Simulation summary

NbMoTe3I [P3m1] was studied in HSE06, where its calculated minimum direct energy gap equals 0.67 eV. Within PBEsol, the silver uranium fluoride AgUF6 [#84] is found to have a calculated minimum direct energy gap of 0.30 eV. Within r²SCAN, KLiF2 [Pna21] is found to have a calculated minimum direct energy gap of 7.35 eV. SbAsS3 [#14] was studied in r²SCAN, where its calculated minimum direct energy gap equals 2.32 eV. Within HSEsol, Tl2HgSiTe4 [#121] is found to have a calculated minimum direct energy gap of 0.92 eV, a calculated band gap with SOC of 0.70 eV, a ρ of 7.78 g/cc and an energy relative to competing phases of -10 meV per atom. In experiments on it, the density is 7.687 g/cm³ (tetragonal, X-ray density). the lithium terbium sulfide LiTbS2 [#166] was studied in HSE06 (remark: 4f levels left out), where its calculated minimum direct energy gap equals 3.80 eV. Within HSE06, the lithium thallium lutetium fluoride LiTl2LuF6 [#166] is found to have a calculated minimum direct energy gap of 5.90 eV, a calculated band gap with SOC of 5.54 eV, a ρ of 6.67 g/cc and an energy relative to competing phases of 30 meV per atom. Within HSE06, the sodium beryllium aluminum phosphide NaBeAlP2 [#10] is found to have a calculated minimum direct energy gap of 2.24 eV, a ρ of 2.26 g/cc and an energy relative to competing phases of 2 meV per atom. the thallium gold fluoride TlAuF4 [#127] was studied in HSE06, where its calculated minimum direct energy gap equals 2.97 eV. Li2SiAs2 [Fdd2] was studied in HSE06, where its calculated minimum direct energy gap equals 2.27 eV. Within PBE, potassium hexafluorophosphate [#225] is found to have a calculated minimum direct energy gap of 7.04 eV. Within r²SCAN, the cobalt iron fluoride CoFeF7 [#74] is found to have a calculated minimum direct energy gap of 0.90 eV.